## Cu6SnMoS8 (Pm), ε_biax = -1% in the (001) plane
PET-MAD-S 1.6 (machine-learned potential) results
energy relative to the unstrained cell: 1.355 meV/atom
mean in-plane stress, positive in tension: -1.159 GPa

## Ti5Mo2C3N4 (Cm), ε_biax = -3% in the (001) plane
PBEsol results
remark: doubtful
energy relative to the unstrained cell: 33.28 meV/atom

## GaAlAsSb (P3m1), -1.5% biaxial strain in the (0001) plane
PBE+D3 results
energy relative to the unstrained cell: 5.058 meV/atom
mean in-plane stress, positive in tension: -2.009 GPa

## ordered Cd0.5Zn0.5Se (P63mc), ε_biax = +3% in the (0001) plane, all other strains zero
PET-OMat-S (machine-learned potential) results
energy relative to the unstrained cell: 15.46 meV/atom
mean in-plane stress, positive in tension: 2.870 GPa

## zinc-blende InP (F-43m), +1.6% uniaxial strain along [001]
PBE+D3(BJ) results
energy relative to the unstrained cell: 1.133 meV/atom
uniaxial stress, positive in tension: 0.907 GPa

## willemite-II Si3N4, ε_biax = -1.2% in the (111) plane
PBEsol results
energy relative to the unstrained cell: 5.484 meV/atom
mean in-plane stress, positive in tension: -7.527 GPa

## K2La2SiC3O12 (Pm), ε_biax = +2.25% in the (001) plane
PBEsol results
energy relative to the unstrained cell: 1.533 meV/atom
mean in-plane stress, positive in tension: 0.719 GPa

## LiCaGa (P-6m2), ε_biax = -2.4% in the (0001) plane, all other strains zero
PET-OMat-S (machine-learned potential) results
energy relative to the unstrained cell: 6.906 meV/atom
mean in-plane stress, positive in tension: -2.033 GPa

## LiBiCr4O8 (I-4m2), uniaxial strain ε = +1.2% along [100]
SevenNet-l3i5 (machine-learned potential) results
remark: doubtful
energy relative to the unstrained cell: 0.476 meV/atom
uniaxial stress, positive in tension: 1.061 GPa

## LiAg2Al (P4/mmm), +1.5% biaxial strain in the (001) plane
MACE-MPA-0 (machine-learned potential) results
energy relative to the unstrained cell: 1.452 meV/atom
mean in-plane stress, positive in tension: 0.983 GPa

## Ga5AlAs6 (P3m1), +1.6% strain along [1-100], no Poisson relaxation
PET-OMAD-S (machine-learned potential) results
energy relative to the unstrained cell: 2.199 meV/atom
uniaxial stress, positive in tension: 1.900 GPa

## Fe7Co5Ni2 (Cmmm), shear strain of +6.75% between the [100] and [001] directions
PET-OMat-S (machine-learned potential) results
energy relative to the unstrained cell: 18.53 meV/atom
shear stress: 7.737 GPa

## Be2YNbSi2 (P-3m1), +2% biaxial strain in the (0001) plane, other dimensions held
MACE-MPA-0 (machine-learned potential) results
energy relative to the unstrained cell: 11.56 meV/atom
mean in-plane stress, positive in tension: 5.912 GPa

## Ba2TiSnO6 (P4/mmm), +3% uniaxial strain along [110]
LAK results
energy relative to the unstrained cell: 9.471 meV/atom
uniaxial stress, positive in tension: 7.739 GPa

## ordered Sn0.1Si0.4Ge0.5 (Imm2), ε_biax = -1% in the (001) plane
r2SCAN results
energy relative to the unstrained cell: 2.315 meV/atom
mean in-plane stress, positive in tension: -1.534 GPa

## SnSi7 (Amm2), -2% biaxial strain in the (001) plane
r2SCAN results
energy relative to the unstrained cell: 9.094 meV/atom
mean in-plane stress, positive in tension: -3.442 GPa

## ordered In0.5Ga0.5S (P-6m2), uniaxial strain ε = -1.5% along [0001]
PBE+D3 results
energy relative to the unstrained cell: 0.720 meV/atom
uniaxial stress, positive in tension: -0.661 GPa

## In3Ga3N4As2 (Cm), ε_biax = +1% in the (001) plane
PBEsol results
remark: doubtful
energy relative to the unstrained cell: 1.336 meV/atom

## AlGa5P6 (Cm), -1% biaxial strain in the (100) plane
PET-OMAD-S (machine-learned potential) results
energy relative to the unstrained cell: 2.229 meV/atom
mean in-plane stress, positive in tension: -1.805 GPa

## Ba3ZrTi2O9 (P4mm), ε_biax = +1% in the (001) plane
SCAN results
remark: doubtful: the cell isn't fully relaxed
energy relative to the unstrained cell: 2.575 meV/atom
mean in-plane stress, positive in tension: 3.255 GPa

## pyrochlore La2Zr2O7, uniaxial strain ε = +1.5% along [001]
PET-MAD-S 1.6 (machine-learned potential) results
energy relative to the unstrained cell: 2.002 meV/atom
uniaxial stress, positive in tension: 3.017 GPa

## InGaSe2 (P63mc), -1% biaxial strain in the (0001) plane
PBE+D3(BJ) results
energy relative to the unstrained cell: 1.763 meV/atom
mean in-plane stress, positive in tension: -0.956 GPa

## CdTeMoO6 (P-421m), ε_biax = +2.4% in the (001) plane
PET-OMat-S+D3(BJ) (machine-learned potential) results
energy relative to the unstrained cell: 8.236 meV/atom
mean in-plane stress, positive in tension: 3.717 GPa

## tetragonal Zn3P2, ε_biax = -1% in the (100) plane
PBEsol results
energy relative to the unstrained cell: 2.063 meV/atom
mean in-plane stress, positive in tension: -1.559 GPa